Simulation summary

1. Mg4TeS3O16 (P-43m): HSE strong-absorption onset (α = 10 μm⁻¹) 6.825 eV, R(589 nm) 2.439 %, refractive index n (λ = 589 nm) 1.370, imaginary refractive index (589 nm) 0.000, refractive index n (λ = 193 nm) 1.509, imaginary refractive index (193 nm) 0.001
2. LiRb2Sb (Cmcm): GGA-PBEsol strong-absorption onset (α = 10 μm⁻¹) 1.802 eV, R(589 nm) 41.45 %, refractive index n (λ = 589 nm) 3.825, imaginary refractive index (589 nm) 1.689, refractive index n (λ = 193 nm) 0.980, imaginary refractive index (193 nm) 1.001